DFT results

| crystal | case | method | remark | ΔEB(O 1s, initial state) with respect to the pristine-film O average [eV] | initial-state O 1s core-level shift (CLS) from the same atom's binding energy in the pristine structure [eV] |
|---|---|---|---|---|---|
| InGaZnO4 in a low-density amorphous state at 5.24 g/cm³ | O atom (bonded to 2 In, 1 Ga and 1 Zn; 2.96 Å from the defect) at an O vacancy holding one H (charge -1; as H on metal; the missing O was bonded to 2 Ga and 1 Zn; nearest metals Zn at 1.5 Å, Ga at 1.7 Å, Ga at 2.1 Å, In at 3.3 Å and In at 3.8 Å) | DFT-r2SCAN | not checked against measurements; a learned potential made the glass; metals trap two of the electrons, and in HSE06 such forms are almost never as stable as charge +1; without the cell's charged background, about 0.2 eV higher per unit of positive charge; with the core hole its sign may differ | 0.26 | -0.33 |